melt-quenched amorphous InGaZnO4 (quench rate 270 K/ps), In atom (neighbours O at 2.06, 2.19, 2.27, 2.38 and 2.54 Å; H at 1.75 Å; nearest metal Zn at 3.09 Å; 1.75 Å from the defect) at interstitial H (charge -1; as H on metal; nearest metals In at 1.8 Å, Zn at 2.0 Å, Zn at 2.5 Å, Ga at 3.2 Å and Zn at 3.2 Å)
functional: r2SCAN ΔSCF
remark: not checked against measurements; a learned potential made the glass; usually not the lowest form at this charge; includes a lasting rearrangement of the glass; without the cell's charged background, about 0.2 eV higher per unit of positive charge
core-level In 3d binding-energy shift (relative to its element's mean in the defect-free film): -0.04 eV

HfO2 on In-terminated InAs(001), In atom (bonded to 3 O at 2.18 to 2.21 Å and 2 As at 2.69 to 2.76 Å; 0.3 Å into the InAs from the interface) in a stack
functional: HSE06 ΔSCF
remark: atoms' shifts narrowly missed their lab check; one small model of the interface
core-level In 3d binding-energy shift (relative to the mean line inside the InAs): 0.06 eV

amorphous oxide of In and Ga in the atomic ratio 3:1, In atom (neighbours O at 2.05, 2.06, 2.28, 2.34 and 2.55 Å; H at 1.88 Å; nearest metal In at 3.19 Å; 1.8 Å from the defect) at an O vacancy holding two H (charge +2; as one H on metal and a hydroxyl; the missing O was bonded to 3 In; nearest metals In at 1.8 Å, In at 2.2 Å, In at 2.3 Å, In at 3.7 Å and In at 3.7 Å)
functional: r2SCAN ΔSCF
remark: not checked against measurements; a learned potential made the glass; without the cell's charged background, about 0.2 eV higher per unit of positive charge
core-level In 3d binding-energy shift (relative to its element's mean in the defect-free film): 0.47 eV

a-In–Ga–Zn–O with cation ratio In:Ga:Zn = 5:1:6, In atom (neighbours O at 2.13, 2.22, 2.25, 2.26 and 2.31 Å; H at 1.89 Å; nearest metal Zn at 3.15 Å; 1.89 Å from the defect) at interstitial H (charge -1; as H on metal; nearest metals In at 1.9 Å, In at 2.0 Å, In at 2.2 Å, Zn at 2.9 Å and In at 3.5 Å)
functional: LAK ΔSCF on r2SCAN geometries
remark: not checked against measurements; a learned potential made the glass; usually not the lowest form at this charge; includes a lasting rearrangement of the glass; without the cell's charged background, about 0.2 eV higher per unit of positive charge
core-level In 3d binding-energy shift (relative to its element's mean in the defect-free film): 0.14 eV

amorphous In-Zn oxide (In:Zn = 2:1), In atom (neighbours O at 2.02, 2.08, 2.16 and 2.18 Å; H at 1.85 Å; nearest metal In at 3.17 Å; 1.85 Å from the defect) at an O vacancy holding one H (charge -1; as H on metal; the missing O was bonded to 3 In; nearest metals In at 1.5 Å, In at 2.1 Å, In at 2.4 Å, Zn at 2.4 Å and In at 3.6 Å)
functional: r2SCAN ΔSCF
remark: not checked against measurements; a learned potential made the glass; it may ionize in a larger cell; metals trap two of the electrons, and in HSE06 such forms are almost never as stable as charge +1; includes a lasting rearrangement of the glass; without the cell's charged background, about 0.2 eV higher per unit of positive charge
core-level In 3d binding-energy shift (relative to its element's mean in the defect-free film): -0.16 eV

amorphous In-Ga-Zn oxide (In:Ga:Zn = 2:1:1), In atom (with a share of the trapped electrons; neighbours O at 2.11, 2.17, 2.28, 2.40 and 2.44 Å; nearest metal Zn at 2.81 Å; 2.78 Å from the defect) at interstitial H (charge -1; as a hydroxyl; nearest metals Ga at 2.3 Å, Zn at 2.5 Å, In at 2.7 Å, In at 2.8 Å and Zn at 2.8 Å)
functional: r2SCAN ΔSCF
remark: not checked against measurements; a learned potential made the glass; it may ionize in a larger cell; metals trap two of the electrons, and in HSE06 such forms are almost never as stable as charge +1; includes a lasting rearrangement of the glass; without the cell's charged background, about 0.2 eV higher per unit of positive charge
core-level In 3d binding-energy shift (relative to its element's mean in the defect-free film): -0.03 eV

a-In–Ga–Zn–O with cation ratio In:Ga:Zn = 1:2:1, In atom (with a share of the trapped electrons; neighbours O at 2.11, 2.13, 2.31 and 2.50 Å; nearest metal In at 2.92 Å; 2.64 Å from the defect) at interstitial H (charge -1; as a hydroxyl; nearest metals In at 2.5 Å, In at 2.6 Å, In at 2.6 Å, Ga at 2.9 Å and In at 3.0 Å)
functional: LAK ΔSCF on r2SCAN geometries
remark: not checked against measurements; a learned potential made the glass; it may ionize in a larger cell; metals trap two of the electrons, and in HSE06 such forms are almost never as stable as charge +1; includes a lasting rearrangement of the glass; without the cell's charged background, about 0.2 eV higher per unit of positive charge
core-level In 3d binding-energy shift (relative to its element's mean in the defect-free film): -0.49 eV

a-In–Ga–Zn–O with cation ratio In:Ga:Zn = 3:1:2, In atom (neighbours O at 2.14, 2.15, 2.20, 2.25 and 2.26 Å; H at 1.78 Å; nearest metal Zn at 3.00 Å; 1.78 Å from the defect) at interstitial H (charge -1; as H on metal; nearest metals In at 1.8 Å, Ga at 2.2 Å, Zn at 2.3 Å, In at 3.1 Å and In at 3.3 Å)
functional: HSE06 ΔSCF on r2SCAN geometries
remark: not checked against measurements; a learned potential made the glass; usually not the lowest form at this charge; without the cell's charged background, about 0.2 eV higher per unit of positive charge
core-level In 3d binding-energy shift (relative to its element's mean in the defect-free film): -0.50 eV

amorphous oxide of In and Zn in the atomic ratio 1:1, In atom (with a share of the trapped electrons; neighbours O at 2.04, 2.42 and 2.43 Å; H at 2.35 Å; nearest metal In at 2.82 Å; 2.22 Å from the defect) at an O vacancy holding one H (charge -1; as H on metal; the missing O was bonded to 1 In and 3 Zn; nearest metals Zn at 1.8 Å, Zn at 2.1 Å, In at 2.2 Å, Zn at 2.4 Å and Zn at 3.3 Å)
functional: r2SCAN ΔSCF
remark: not checked against measurements; a learned potential made the glass; it may ionize in a larger cell; metals trap two of the electrons, and in HSE06 such forms are almost never as stable as charge +1; without the cell's charged background, about 0.2 eV higher per unit of positive charge
core-level In 3d binding-energy shift (relative to its element's mean in the defect-free film): -0.09 eV

amorphous In-Ga-Zn oxide (In:Ga:Zn = 3:1:1), In atom (neighbours O at 2.08, 2.08, 2.12 and 2.14 Å; H at 1.82 Å; nearest metal Zn at 3.28 Å; 1.82 Å from the defect) at an O vacancy holding one H (charge +1; as H on metal; the missing O was bonded to 3 In; nearest metals In at 2.1 Å, In at 2.1 Å, In at 2.1 Å, Ga at 3.5 Å and In at 3.8 Å)
functional: LAK ΔSCF on r2SCAN geometries
remark: not checked against measurements; a learned potential made the glass; without the cell's charged background, about 0.2 eV higher per unit of positive charge
core-level In 3d binding-energy shift (relative to its element's mean in the defect-free film): 0.27 eV

bixbyite In2O3, Cd_In center, charge -1, on the In site with 6 O at 2.13 to 2.23 Å, atom: In with 6 O at 2.14 to 2.20 Å, 3.4 Å from the defect
functional: PBEsol ΔSCF on r2SCAN geometries
remark: such values missed their lab check, which had only other elements
core-level In 3d binding-energy shift (relative to the same site in the perfect crystal): -0.41 eV
core-level In 3d binding-energy shift (relative to the mean over In's sites in the perfect crystal): -0.44 eV

a-In–Ga–Zn–O with cation ratio In:Ga:Zn = 10:1:1, In atom (neighbours O at 2.04, 2.13, 2.19 and 2.38 Å; H at 1.73 Å; nearest metal Zn at 3.15 Å; 1.73 Å from the defect) at interstitial H (charge -1; as H on metal; nearest metals In at 1.7 Å, In at 2.2 Å, Zn at 2.3 Å, Zn at 3.4 Å and In at 3.5 Å)
functional: HSE06 ΔSCF on r2SCAN geometries
remark: not checked against measurements; a learned potential made the glass; usually not the lowest form at this charge; includes a lasting rearrangement of the glass; without the cell's charged background, about 0.2 eV higher per unit of positive charge
core-level In 3d binding-energy shift (relative to its element's mean in the defect-free film): 0.21 eV

a-In–Ga–Zn–O with cation ratio In:Ga:Zn = 1:1:2, In atom (neighbours O at 2.07, 2.08, 2.25 and 2.26 Å; H at 1.71 Å; nearest metal Zn at 2.96 Å; 1.71 Å from the defect) at an O vacancy holding two H (charge 0; as two H on metals; the missing O was bonded to 2 In and 2 Zn; nearest metals Zn at 2.1 Å, Zn at 2.2 Å, In at 2.2 Å, In at 2.5 Å and Zn at 3.5 Å)
functional: HSE06 ΔSCF on r2SCAN geometries
remark: not checked against measurements; a learned potential made the glass
core-level In 3d binding-energy shift (relative to its element's mean in the defect-free film): 0.25 eV

a-In–Ga–Zn–O with cation ratio In:Ga:Zn = 3:2:1, In atom (with a share of the trapped electrons; neighbours O at 2.07, 2.18, 2.22, 2.31 and 2.48 Å; nearest metal In at 2.87 Å; 4.16 Å from the defect) at interstitial H (charge -1; as a hydroxyl; nearest metals Zn at 2.5 Å, Ga at 2.5 Å, In at 2.7 Å, In at 2.8 Å and Ga at 3.0 Å)
functional: r2SCAN ΔSCF
remark: not checked against measurements; a learned potential made the glass; metals trap two of the electrons, and in HSE06 such forms are almost never as stable as charge +1; without the cell's charged background, about 0.2 eV higher per unit of positive charge
core-level In 3d binding-energy shift (relative to its element's mean in the defect-free film): -0.16 eV

zincblende InP, V_P center, charge +1, atom: In with 3 P at 2.60 to 2.65 Å and 1 In at 3.27 Å, 2.1 Å from the defect
functional: HSE06 ΔSCF on r2SCAN geometries
remark: such values missed their lab check, which had only other elements; one k-point can split like atoms by about 0.3 eV
core-level In 3d binding-energy shift (relative to the perfect crystal): 0.21 eV

a-In–Ga–Zn–O with cation ratio In:Ga:Zn = 4:1:1, In atom (with a share of the trapped electrons; neighbours O at 2.15, 2.18, 2.19 and 2.28 Å; nearest metal In at 2.81 Å; 3.21 Å from the defect) at interstitial H (charge -1; as a hydroxyl; nearest metals Ga at 2.3 Å, In at 2.4 Å, In at 2.6 Å, Zn at 2.7 Å and In at 2.7 Å)
functional: HSE06 ΔSCF on r2SCAN geometries
remark: not checked against measurements; a learned potential made the glass; metals trap two of the electrons, and in HSE06 such forms are almost never as stable as charge +1; without the cell's charged background, about 0.2 eV higher per unit of positive charge
core-level In 3d binding-energy shift (relative to its element's mean in the defect-free film): -0.31 eV